1. am-SiO2 with a surface OH concentration of 4.1 per nm², Cl atom (bonded to In; accepting an H bond from O) of intact adsorbed InCl3, surface coverage 0.69 nm⁻²: PBEsol ΔSCF on r2SCAN+rVV10 geometries (remark: not checked against measurements; one small patch, and a learned potential made the glass; the surface is metastable, as it has a lower form) Cl 2p3/2 core-level shift (CLS) from the line of Cl bound to In in gas-phase InCl3 -1.00 eV
2. (2×2)-O_hcp/Ru(0001) at θ_O = 0.25, Cl atom (in Cl2Si; bonded to Si) of reacted SiCl4 (split into Cl2Si (on O and Ru) and 2 × Cl (on Ru)), surface coverage 0.99 nm⁻²: r2SCAN ΔSCF on r2SCAN+rVV10 geometries (remark: not checked against measurements; other products may be lower) Cl 2p3/2 binding energy shift relative to Cl bonded to Si in gas-phase SiCl4 (work function of the adsorbate-free surface added) -2.58 eV, initial-state component of the Cl 2p3/2 binding energy shift with respect to Cl bound to Si in gaseous SiCl4, vacuum-referenced by adding the adsorbate-free surface's work function -0.43 eV, core-hole screening part of the Cl 2p3/2 CLS relative to Cl bonded to Si in an isolated SiCl4 molecule, with the pre-adsorption surface work function added to the binding energy -2.15 eV
3. clean α-Al2O3(0001), Cl atom (bonded to Al of the surface) of reacted SiCl4 (split into Cl3Si (on Al and O) and Cl (on Al)), surface coverage 0.73 nm⁻²: PBEsol ΔSCF on r2SCAN+rVV10 geometries (remark: not checked against measurements; other products may be lower) Cl 2p3/2 core-level shift (CLS) from the line of Cl bound to Si in gas-phase SiCl4 -3.76 eV